Calculated properties

[ωB97X-D3(BJ)] gaseous SiI(NMe2)3⁻, doublet, anion of: tris(dimethylamino)iodosilane (remark: the ion is at best metastable): largest N-Si-N angle = 108 degrees
[r2SCAN] RhAl in Pm-3m, free-standing 0.42 nm thick (110) film, 2 atomic layers (remark: not checked against measurements): excess energy over the bulk crystal (0 K) = 0.852 eV/atom, excess energy per nominal surface area (0 K) = 2.18 J/m²
[r²SCAN-D4/SMD//B3LYP-D4] aqueous cleavage of the Si-N bond of Si(OPO(OH)2)(OH)2-NHSiH3 (a cluster model of nitride in phosphoric acid) by water (helped by H3PO4), 3 further explicit waters, etchant at 1 mol/L, associative path (remark: this method missed its lab check; in ωB97M-V/SMD it lies below a neighboring minimum, so is no barrier from that side): Gibbs energy of the second transition state relative to the separated reactants (H transfer, 25 °C) = -22.3 kJ/mol
[rev-vdW-DF2] reaction Mo(acac)2* + O* → Mo(acac)* + CH3C(O)2CHC(CH3)O* on Mo(321), acac: acetylacetonate (remark: this method missed its lab check; a much lower path may exist; only an estimate, as no saddle converged): activation barrier from the separately adsorbed reactants = 2.46 eV
[r²SCAN+rVV10] amorphous SiO2 with 4.1 OH per nm², reaction O-H* + AlMe2(OiPr) → O-AlMe(OiPr)* + CH4 (AlMe2(OiPr) = isopropoxodimethylaluminium), 1.45 nm² cell (remark: not checked against measurements; one patch of a glass that a learned potential made; the gaseous product is hardly bound there; the slab has a lower form): reaction energy (from the separated reactants to the adsorbed products) = -2.44 eV
[rev-vdW-DF2] SiH₂CH₃(ads) → CH₃(ads) + SiH₂(ads) on Mo₃Si(110) with Si termination: C-Si distance in the transition state (breaking bond) = 2.21 Å, magnitude of the transition state's imaginary frequency (rigid slab) = 255 cm-1, net Bader charge on the adsorbate in the transition state = -0.46 e, zero-point correction to the forward barrier = -0.02 eV
[PBEsol on r²SCAN geometries] GaAs in F-43m, cubic, slip by 1/2[1-10] on the (111) plane, in the shuffle set, under 2% compressive biaxial strain in the plane (remark: not checked against measurements): unstable stacking fault energy (relaxed only along the normal) = 1100 mJ/m²
[LAK on r²SCAN geometries] amorphous indium gallium zinc oxide with an atomic ratio of In:Ga:Zn = 2:1:1, O atom (bonded to 2 In and 2 Zn; 3.84 Å from the defect) at interstitial H (charge -1; as H on metal; nearest metals Zn at 1.7 Å, Zn at 1.8 Å, In at 2.1 Å, In at 3.1 Å and In at 3.3 Å) (remark: such values missed their lab check; a learned potential made the glass; usually not the lowest form at this charge): quadrupole coupling C_Q of ¹⁷O = 1.41 MHz
[DD-RSH-CAM] In₄AsP₃ in P-43m, cubic, Moᵢ defect, an ordered alloy (remark: a lower state may be missing; this method missed its lab check): highest stable charge = 3 e, lowest stable charge = 0.00 e
[transition-state theory on rev-vdW-DF2//r²SCAN+rVV10] non-crystalline Al₂O₃ with 7.2 surface OH groups per square nanometer, reaction O-H* + Ru(EtCp)2 → O-Ru(EtCp)* + EtCpH (Ru(EtCp)2 = bis(ethylcyclopentadienyl)ruthenium) at a full inhibitor layer of bis(dimethylamino)dimethylsilane (bound by SiMe2(NMe2)2 + H* → SiC4H12N* + C2H7N; 1.8 per nm²), less one molecule per cell,, 1.11 nm² cell, gas at 10 Pa (remark: not checked against measurements; an unconfirmed saddle; one patch of a glass that a learned potential made; the slab has a lower form; with estimated vibrations): log10 of the net rate per site in s⁻¹, ignoring competing reactions (150 °C) = -13.9, log10 of the net rate per site in s⁻¹, ignoring competing reactions (250 °C) = -11.1, log10 of the net rate per site in s⁻¹, ignoring competing reactions (350 °C) = -9.6
[HSE06 on r²SCAN geometries] amorphous indium gallium zinc oxide with an atomic ratio of In:Ga:Zn = 3:1:1, Zn atom (bonded to 4 O; 2.57 Å from the defect) at an O vacancy holding one H (charge +1; as H on metal; the missing O was bonded to 2 In, 1 Ga and 1 Zn; nearest metals Ga at 1.9 Å, In at 2.4 Å, In at 2.5 Å, Zn at 2.6 Å and In at 3.4 Å) (remark: such values missed their lab check; a learned potential made the glass): quadrupole coupling C_Q of ⁶⁷Zn = -30.6 MHz
[r2SCAN] amorphous GaZnO_x (Ga/Zn = 1/5), O atom (bonded to 1 Ga and 3 Zn; 2.61 Å from the defect) at an O vacancy holding one H (charge +1; as H on metal; the missing O was bonded to 1 Ga and 3 Zn; nearest metals Zn at 1.5 Å, Zn at 2.1 Å, Zn at 2.1 Å, Ga at 2.4 Å and Zn at 3.4 Å) (remark: not checked against measurements; a learned potential made the glass; without the cell's charged background, about 0.2 eV higher per unit of positive charge; with the core hole its sign may differ): initial-state O 1s binding-energy shift (relative to its element's mean in the defect-free film) = 0.53 eV, initial-state O 1s binding-energy shift (relative to the same atom without the defect) = 0.27 eV
[ωB97M-V//r²SCAN+rVV10] InF₃ (01-12) surface, reaction In* + 3 F* + 2 HCl(g) → In vacancy + InFCl2(g) + 2 HF(g) at a top In atom (originally bonded to 6 F), 1.17 nm² cell (remark: r2SCAN+rVV10 missed its lab check on which materials etch): overall reaction energy per atom removed = 3.58 eV
[HISS] diamond cubic Si in Fd-3m, Sb on Si's site next to interstitial Cl, net spin 1 μB at charge +1 and 0 μB at charge 0, in a metastable form at charge 0 (remark: one charge is never the lowest (negative U); the pair isn't bound at some charges; such values missed their lab check): relaxation energy (charge +1, from the geometry of charge 0) = 0.29 eV, relaxation energy (charge 0, from the geometry of charge +1) = 0.28 eV
[transition-state theory on r²SCAN+rVV10] bare TiN(100), reaction [C2H3O2]* + MoF6 → F* + [C2H3O2]MoF5* at a full inhibitor layer of acetic acid (bound by AcOH → C2H3O2* + ½ H2; 5.6 per nm²), less one molecule per cell,, 1.78 nm² cell, gas at 10 Pa (remark: not checked against measurements; other bonds change too; the product can fall back, so it assumes a further step that takes 1 s; with estimated vibrations): log10 of the net rate per site in s⁻¹, ignoring competing reactions (250 °C) = -19.0, log10 of the net rate per site in s⁻¹, ignoring competing reactions (400 °C) = -14.7, log10 of the net rate per site in s⁻¹, ignoring competing reactions (550 °C) = -12.1
[RPBE//rev-vdW-DF2] reaction CH₃CH* + O* → CH₂CH* + OH* on the W(110) surface (remark: not checked against measurements): reaction energy (each species adsorbed separately) = 0.57 eV